First-principles data

| Compound | Symmetry | Case | Functional | Remark | Result |
|---|---|---|---|---|---|
| Au3Cu | I4/mmm, no. 139 | - | PET-MAD-S 1.6 (machine-learned potential) | - | wavenumber of the lowest-lying optical phonon at the Brillouin zone centre (negative if imaginary) 73.09 cm-1 |
| TiLi | P4/nmm, no. 129 | - | PET-MAD-S 1.6 (machine-learned potential) | - | wavenumber of the lowest-lying optical phonon at the Brillouin zone centre (negative if imaginary) 152.6 cm-1 |
| Ni3Sn-type Ti3In | - | - | DFT-r2SCAN | - | wavenumber of the lowest-lying optical phonon at the Brillouin zone centre (negative if imaginary) 90.48 cm-1 |
| MgY4Se7 | Cm, no. 8 | - | DFT-r2SCAN | doubtful: this method may have relaxed the cell to another structure than the given one | wavenumber of the lowest-lying optical phonon at the Brillouin zone centre (negative if imaginary) 23.03 cm-1; mean clamped-ion dielectric constant 7.174 |
| Be4ZrTi | Immm | -0.5% biaxial strain in the (001) plane | DFT-r2SCAN | - | wavenumber of the lowest-lying optical phonon at the Brillouin zone centre (negative if imaginary) 89.58 cm-1 |
| N2SeS2O2 | C2/c, no. 15 | pressurized to 1.5 GPa | PET-OMat-S+D3(BJ) (machine-learned potential) | - | wavenumber of the lowest-lying optical phonon at the Brillouin zone centre (negative if imaginary) 69.82 cm-1 |
| Ni5Al3 | Cmmm, no. 65 | ε_biax = +2% in the (100) plane, all other strains zero | DFT-HSE06 | - | wavenumber of the lowest-lying optical phonon at the Brillouin zone centre (negative if imaginary) 113.6 cm-1 |
| spinel zinc gallate | - | uniaxial [110] strain of +1.5% | SevenNet-0+D3(BJ) (machine-learned potential) | - | wavenumber of the lowest-lying optical phonon at the Brillouin zone centre (negative if imaginary) 110.7 cm-1 |